DFT results

## V3Ru4Ge (space group Pmmm)
r²SCAN results
electrons per atom (filled shells, Ge 4p): 2.8
band centre from the Fermi level (filled shells, Ge 4p): -5.06 eV

## C$_{13}$H$_{13}$N$_{3}$O$_{2}$S (space group P$\bar{1}$)
HSE06 results
calculated band gap: 3.59 eV

## La$_{12}$InSi$_{5}$ (space group Immm)
r²SCAN results
nearest neighbours (Si–Si): 2.39 Å
nearest neighbours (La–Si): 3.06 Å
nearest neighbours (La–In): 3.51 Å

## Ca2Sb2O2Se3 (space group C2/m)
r²SCAN results
remark: elastically unstable
elastic constant (C44): 13.8 GPa
elastic constant (C55): 38.7 GPa
elastic constant (C66): -13.5 GPa
elastic constant (C15): 4.7 GPa
elastic constant (C25): 9.8 GPa
elastic constant (C35): 9.5 GPa

## MgP$_{2}$ (space group P2$_{1}$/c)
r²SCAN results
mean electron mass: 0.43 electron masses

## CsAlF$_{4}$·2H$_{2}$O (space group C2/c)
r²SCAN results
electrons per atom (filled shells, Cs 5p): 6.0
band centre from the valence band top (filled shells, Cs 5p): -4.36 eV
electrons per atom (filled shells, Al 3p): 0.6
band centre from the valence band top (filled shells, Al 3p): -3.38 eV
electrons per atom (filled shells, O 2p): 5.1
band centre from the valence band top (filled shells, O 2p): -3.04 eV

## potassium thulium uranium sulfide (K3Tm3US8) (space group #166)
r²SCAN+rVV10 results
distance to the next valence band of its spin: 0.05 eV

## Ga$_{11}$O$_{15}$N (space group P1)
r²SCAN results
energy above hull: 43 meV/atom
cohesive energy: 4.85 eV/atom
density: 6.07 g/cm³

## chalconatronite (Na$_{2}$Cu(CO$_{3}$)$_{2}$·3H$_{2}$O)
r²SCAN+rVV10 results
hole mass (along b): 7.1 m_e

## Fe$_{5}$Ni$_{6}$Cu (space group Cmmm)
r²SCAN results
calculated band gap: 0.00 eV

## lithium cerium aluminum hydride (Li2CeAlH8) (space group #2)
r²SCAN shifted to the HSE06 gap results
refractive index at long wavelengths: 2.05
electronic permittivity: 4.19
refractive index at 589 nm: 2.12
birefringence at long wavelengths: 0.106
birefringence at 589 nm: 0.118
onset of direct absorption at 1 per μm: 2.72 eV

## Mo$_{5}$C$_{2}$ (space group C2/c)
r²SCAN results
permittivity at 633 nm (ε1): 3.1
permittivity at 633 nm (ε2): 29

## KNaZnCl4 (space group P21/m)
r²SCAN+rVV10 results
field gradient Vzz (K): -1.14 ×10²¹ V/m²
field gradient's asymmetry (K): 0.29
quadrupole coupling size (K): 1.67 MHz
highest NQR line (K): 0.845 MHz
field gradient Vzz (Na): -0.42 ×10²¹ V/m²
field gradient's asymmetry (Na): 0.93

## V$_{4}$CSe$_{5}$ (space group C2/m)
r²SCAN results
plasma frequency: 0.88 eV
rms Fermi velocity: 1.54 ×10⁵ m/s
resistivity times mean free path: 109 ×10⁻¹⁶ Ω m²
lowest plasma frequency: 0.59 eV
highest plasma frequency: 1.05 eV
resistivity times mean free path along best axis: 76.5 ×10⁻¹⁶ Ω m²

## LaCu$_{2}$GaP (space group I4mm)
r²SCAN results
volume: 17.3 Å³ per atom

## Na3UTe4 (space group P2/c)
r²SCAN+rVV10 results
hole mass (along [101]): 0.87 m_e
hole mass (along b): 1.1 m_e
hole mass (along [10−1]): 35 m_e

## CoSeO3·H2O (space group P2_1/c, monoclinic)
HSE06 results
sizes of the largest moments within atomic spheres (Co): 2.62 μB

## Mg$_{5}$ZnIn (space group P4/mmm)
r²SCAN results
resistivity times mean free path along worst axis: 12.0 ×10⁻¹⁶ Ω m²

## MgZr$_{2}$Pd$_{3}$ (space group P4/mmm)
r²SCAN results
quadrupole coupling size (Zr): 4.26 MHz
highest NQR line (Zr): 1.28 MHz

## Ba3Ge6O12N2 (space group P-3)
r²SCAN+SOC results
valence spin splitting: 0.00 meV
valence spin splitting coefficient α: 0.00 eV Å
conduction spin splitting: 0.00 meV
conduction spin splitting coefficient α: 0.00 eV Å

## Ca$_{4}$CoSn$_{8}$ (space group Pmm2)
r²SCAN results
states at the Fermi level per eV per atom of its element (Ca 3d): 0.36
states at the Fermi level per eV per atom of its element (Co 3d): 1.03
states at the Fermi level per eV per atom of its element (Sn 5s): 0.055
states at the Fermi level per eV per atom of its element (Sn 5p): 0.41

## LaRhSn5 (space group P4/mmm)
r²SCAN results
mean Bader basin volume (La): 22.3 Å³
mean Bader basin volume (Rh): 20.5 Å³
mean Bader basin volume (Sn): 26.1 Å³

## MnCuAl (space group P4/nmm)
r²SCAN results
field gradient Vzz (Mn): 1.35 ×10²¹ V/m²
field gradient's asymmetry (Mn): 0.00
quadrupole coupling size (Mn): 10.8 MHz
highest NQR line (Mn): 3.24 MHz
field gradient Vzz (Cu): 0.34 ×10²¹ V/m²
field gradient's asymmetry (Cu): 0.00

## MgPd7Si2 (space group I4/mmm)
r²SCAN results
electrons per atom (filled shells, Pd 4d): 9.4
band centre from the Fermi level (filled shells, Pd 4d): -3.27 eV
electrons per atom (filled shells, Si 3p): 2.7
band centre from the Fermi level (filled shells, Si 3p): -4.54 eV